DFT results

Crystal & Symmetry & Case & Functional & Remark & Result \\
\hline
gas-phase reaction Ni(NH2)Cl + NH3 → Ni(NH2)2 + HCl & - & - & collision-limit rate theory on ωB97M-V//ωB97X-D3(BJ) & this method missed its lab check on rates; no saddle was found, and the real rate may be far lower & log10 of an upper bound on the reaction probability per collision (100 °C, high-pressure limit) -15.3; log10 of an upper bound on the reaction probability per collision (200 °C, high-pressure limit) -12.1; log10 of an upper bound on the reaction probability per collision (300 °C, high-pressure limit) -10.1; log10 of an upper bound on the reaction probability per collision (400 °C, high-pressure limit) -8.6 \\
bare α-Al2O3(0001) & - & reaction Al* + 3 iPrOH(g) → Al vacancy holding 3 H + Al(OiPr)3(g) at a top Al atom (originally bonded to 3 O), 1.37 nm² cell & rev-vdW-DF2//r2SCAN+rVV10 & r2SCAN+rVV10 missed its lab check on which materials etch & overall reaction energy per atom removed -0.48 eV \\
gas-phase protolysis Ru(CH3)Cp(CO)2 + HBr → RuCpBr(CO)2 + CH4 & - & - & transition-state theory with Eckart tunneling on r2SCAN-D4//ωB97X-D3(BJ) & the same calculation in ωB97M-V missed its lab check on rates & log10 of the rate constant in cm³ molecule⁻¹ s⁻¹ (100 °C, high-pressure limit) -22.1; log10 of the rate constant in cm³ molecule⁻¹ s⁻¹ (200 °C, high-pressure limit) -20.3; log10 of the rate constant in cm³ molecule⁻¹ s⁻¹ (300 °C, high-pressure limit) -19.1; log10 of the rate constant in cm³ molecule⁻¹ s⁻¹ (400 °C, high-pressure limit) -18.2 \\
bare rutile TiO2(110) & - & ordered monolayer of the carboxylic acid C19H38O2 (R-COOH → RCOO* + H*, R = octadecyl, H* on a surface anion), grafting density 3.49 molecules/nm², 2 per simulation cell & BEEF-vdW on rev-vdW-DF2 geometries & this kind of calculation missed its lab check; sensitive to the slab's thickness; such changes were mostly too negative & change in work function on coating (the step in the vacuum level, with no band bending) -1.21 eV \\
β-Ga2O3 film (C2/m phase, (001) orientation, free-standing, 6 cation layers) & - & 2 O sites per face occupied by NH, per 37 Å² cell, 2×1 supercell, hkl referred to 12.2 × 3.0 × 5.8 Å & one-shot HSE06 on r2SCAN+rVV10 orbitals and geometries & not checked against measurements & surface energy (mean of both faces, relative to the crystal and free NH3 and H2O at 0 K) 1.50 J/m²; energy relative to the bulk β (C2/m) phase and free NH3 and H2O at 0 K 291.2 meV per cation; energy change from the bare film (per O replaced by NH, taking up NH3 and giving off H2O, negative if favorable) 0.065 eV \\
diamond cubic Si & Fd-3m & Au on Si's site next to Sb on Si's site, charge +1, spin 1/2, about Cs symmetry, nucleus: Si with 3 Si at 2.32 to 2.35 Å and 1 Au at 2.42 Å, with the most spin & r2SCAN on HSE06 geometries & the ground state is unsure & net spin on the atom (in its Voronoi cell) 0.242 electrons \\
Ti5Si3 & P63/mcm & Ge migration by the vacancy mechanism, starting from Ge on Ti's site and a vacancy of Ti, whose lowest pair has Ge moved to Si's site & r2SCAN & not checked against measurements; the host rearranges differently round the pair and the lone vacancy & solute-vacancy binding energy (positive if they attract) 0.34 eV \\
NiAl (nickel monoaluminide) & No. 221 & (110)[001] shear test under a steady hydrostatic tensile preload of 2 GPa, otherwise free to deform, stress and strain zeroed after preloading & r2SCAN & past the first instability in r2SCAN & volume change (at 21% shear strain) 3.3 %; volume change (at 24.5% shear strain) 4.2 %; volume change (at 28% shear strain) 5.2 %; volume change (at 31.5% shear strain) 6.2 % \\
glassy Zr2Al2O7 & - & reaction Al-O + H2 → Al-H + H-O of one molecule with one Al-O bond, 3 typical bonds, averaged & r2SCAN+rVV10 & barely checked against measurements; a learned potential made the glass; probably about 0.2 eV too low, to judge by coupled cluster on molecules; the search is unsure in glasses with a metal; many such bonds gave no path; at some sites the attacked bond doesn't fully break; at some sites a higher saddle may lie on the way & transition-state energy (relative to the free gas and the empty glass) 2.10 eV \\
the reaction CHCCCH* → 2 CHC* on Rh(100) & - & - & harmonic transition-state theory on optB88-vdW//rev-vdW-DF2 & the same calculation in rev-vdW-DF2 missed its lab check on barriers & log10 of the forward rate constant in s⁻¹ (200 °C) -0.2; log10 of the forward rate constant in s⁻¹ (300 °C) 2.2; log10 of the forward rate constant in s⁻¹ (400 °C) 3.8; log10 of the backward rate constant in s⁻¹ (300 °C, per site at unit coverages) -0.6; log10 of the reaction probability per collision from the gas (300 °C) 0.0 \\
bilayer of PtSSe (Se-Pt-S from the bottom) on H-MoTe2 midway between AbA BaC and AbA CbA stacking & - & site letters run upward, cations lowercase and anions uppercase, layers constrained to equal in-plane lattice constants & HSE06-D3(BJ) on r2SCAN+rVV10 geometries & not checked against measurements; sensitive to the layer spacing, which this method didn't relax & energy relative to AbA BaC stacking 42.91 meV per unit cell \\
HfO2 & Pca21 & Y on Hf's site next to Zr on Hf's site, charge +1, spin 1, about C1 symmetry, nucleus: Zr with 7 O at 2.03 to 2.26 Å, part of the defect, 4.37 Å from the atom with the most spin & DD-PBE0 on HSE06 geometries & the electron may be partly the host's own; the isotropic part lacks core polarization & axial ⁹¹Zr hyperfine coupling b (A∥ = a + 2b) 0.07 MHz \\
Ta2AlC & No. 194 & F_{i} migration, at the energy maximum along the 3D migration pathway, 3 Ta and 3 C around F, host C pushed off regular sites & r2SCAN & - & vibrational energy ħω of F in the fixed host (lowest of three modes) 54 meV; vibrational energy ħω of F in the fixed host (middle of three modes) 59 meV; vibrational energy ħω of F in the fixed host (highest of three modes) 59 meV \\
Al2O3 on Al0.25Ga0.75N(0001) & - & Ga atom (bonded to 3 N at 1.90 to 1.92 Å and 1 F at 1.98 Å; bonded to the added F; 1.2 Å into the Al0.25Ga0.75N from the interface at the Ga face (0001) of Al0.25Ga0.75N) at an O vacancy with added F (charge +1; 0.8 Å into the amorphous Al2O3 from the interface at the Ga face (0001) of Al0.25Ga0.75N) in a stack & PBEsol ΔSCF on HSE06 geometries & atoms' shifts narrowly missed their lab check; one small model of the interface; the glass has partly ordered & core-level Ga 2p binding-energy shift (relative to the same atom without the defect) 1.00 eV; initial-state part of the Ga 2p shift (relative to the same atom without the defect) 1.01 eV; final-state (screening) part of the Ga 2p shift (relative to the same atom without the defect) -0.01 eV \\
an extra Co atom in silicon-rich hydrogenated amorphous silicon nitride (SiN:H) with 13% H & - & charge +1, Fermi level at mid-gap, mean over cells' lowest sites & DD-PBE0 on r2SCAN geometries & not checked against measurements; the glass is a bond-switching model; the glass settled further in some cells; this method may prefer other sites & solution energy (against a free Co atom) -2.12 eV \\
amorphous oxide with a metal composition of In:Ga:Zn = 1:4:1 & - & Ga atom (bonded to 5 O at 1.87 to 2.20 Å), no defects, quench #8 & r2SCAN & such values missed their lab check; a learned potential made the glass & quadrupole coupling C_Q of ⁷¹Ga 22.2 MHz; field-gradient asymmetry η 0.81 \\